First-principles data

1. decomposition of surface-bound CH3C(C)C(CH)CH3 to CH3C(C)CCH3* and CH* on Ru/Si-terminated CsCl-type RuSi (110): harmonic transition-state theory on rev-vdW-DF2 (remark: this method missed its lab check on barriers) log10 k_fwd (s⁻¹) at 200 °C 0.0, log10 k_fwd (s⁻¹) at 300 °C 2.4, log10 k_fwd (s⁻¹) at 400 °C 4.1, log10 of the reverse rate constant in s⁻¹ at 300 °C, per site at unit coverages 5.1
2. polar Pca2₁ Hf0.5Zr0.5O2 containing Eu on 18.8% of cation sites together with compensating O-site vacancies on 4.69% of O sites, stress-free, Hf13Zr13Eu6O61 SQS supercell, one configuration: r2SCAN+rVV10 (remark: not checked against measurements; the polar phase is strongly distorted; a more distorted form of the stress-free polar phase is lower) cell length a 5.260 angstrom, b-axis lattice constant 5.147 angstrom, lattice constant c 5.157 angstrom
3. free-standing 1T-HfSe2 monolayer with Cr at the Hf site: rev-vdW-DF2 (remark: a shallow level, mostly set by the cell's size; depends on the cell's size; such values missed their lab check) E(−/0) - E_VBM 0.18 eV, E_CBM - E(−/0) 0.39 eV, absolute (0/-1) transition level (vacuum level = 0) -5.51 eV
4. densified SiO2 glass, one He atom, transition state at a single cell's bottleneck: centre to nearest atom of the empty glass 1.96 Å, ring composition 8 Si and 8 O, shortest guest–glass separation He···O 2.23 Å: r2SCAN+rVV10 (remark: the glass is a bond-switching model) net charge on the He atom by Bader partitioning -0.02 e, max. atomic displ. (host atoms) 0.40 angstrom, glass-network distortion energy ΔE_dist 0.07 eV
5. ferroelectric orthorhombic zirconium(IV) oxide, Zr-site Na (NaZr): r2SCAN with HSE06 band edges (remark: a further charge may be stable) most positive thermodynamically stable charge state 0.00 e, lowest stable charge state q -3 e
6. wurtzite Al0.75Sc0.25N with Lu on 12.5% of the cation sites, stress-free, one quasi-random Al30Sc12Lu6N48 cell: DFT-r2SCAN (remark: not checked against measurements) cell length a 3.310 angstrom, lattice constant c 5.027 angstrom
7. gallium monoarsenide (GaAs) (space group F-43m), arsenic recoil atom, 144-atom cell, T = 0 K, struck atom bound to 4 Ga atoms, initial momentum tilted about 3° from [110] and 33° from the direction of a bonding partner, As atom 4.0 Å forward along the recoil axis at a lateral offset of 0.2 Å: r2SCAN molecular dynamics (remark: not checked against measurements) stored defect energy after relaxation (27.1 eV PKA) 8.78 eV, stored defect energy after relaxation (29.7 eV PKA) 7.79 eV
8. the reaction NbH3(cyclo[CCHCHCHCH])(Cp)* → NbH3(Cp)* + cyclo[CCHCHCHCH]* on Si-terminated NbSi2(10-12): rev-vdW-DF2 r(Nb···C) of the scissile bond in the transition structure 3.06 angstrom, imaginary frequency of the transition state (magnitude, rigid slab) 124 cm⁻¹, net adsorbate charge at the transition state from Bader analysis -1.30 e, zero-point energy contribution to the forward activation barrier -0.02 eV